According to DFT (r2SCAN), the (001) surface of Mn2SiO5 (space group C2/c) (another cut) has a surface formation energy of 1.94 J m⁻².
At the DFT (r2SCAN) level, the (001) surface of monoclinic HfKTe4TiTl (space group P2/m, #10) shows a surface formation energy of 0.28 J m⁻².
At the DFT (r2SCAN) level, the (110) surface of cubic As4Ba4Ti (space group P-43n, #218) (remark: perhaps lowered by a distortion) shows a surface formation energy of 0.84 J m⁻².
At the DFT (r2SCAN) level, the (312) surface of tetragonal BCo2 (space group I4/mcm, #140) shows a surface formation energy of 2.78 J m⁻².
At the r2SCAN+rVV10 level, the (100) surface of CdZnTe2 (space group I-42d) shows a surface formation energy of 0.50 J m⁻².
According to r2SCAN+rVV10, the (010) surface of orthorhombic BeBr2 (space group Pbcm, #57) has a surface formation energy of 0.25 J m⁻².
At the DFT (r2SCAN) level, the (11-20) surface of hcp Fe (space group P63/mmc) (remark: perhaps lowered by a distortion) shows a surface formation energy of 1.61 J m⁻². When Fe (δ, Im-3m) is measured, the mean surface energy is 1.91 J/m² (at melting point, in argon, zero creep).
According to r2SCAN+rVV10, the (210) surface of cubic Cs4SnTe4 (space group P-43m, #215) has a surface formation energy of 0.15 J m⁻².